Computed values

a-HfO2 slab with 6.7 surface OH per nm², reaction C3H9OSi* + H* → C3H10OSi at a full inhibitor layer of (diethylamino)trimethylsilane (bound by SiMe3(NEt2) + H* → SiC3H9* + C4H11N; 2.5 per nm²), 1.19 nm² supercell / r2SCAN+rVV10 (remark: one patch of a glass that a learned potential made) / transition-state Bader charge of the reacting Hf atom: 2.72 e / transition-state Bader charge of the reacting H atom: 0.61 e
a-SiO2 slab with 4.1 surface OH per nm², reaction O-H* + HfCpCl3 → O-Hf(C5H5)Cl2* + HCl (HfCpCl3 = trichloro(cyclopentadienyl)hafnium) at a full inhibitor layer of bis(dimethylamino)dimethylsilane (bound by SiMe2(NMe2)2 + H* → SiC4H12N* + C2H7N; 2.1 per nm²), 1.45 nm² supercell / r2SCAN+rVV10 (remark: one patch of a glass that a learned potential made; the slab has a lower form) / transition-state Bader charge of the reacting Hf atom: 2.42 e / transition-state Bader charge of the reacting Cl atom: -0.55 e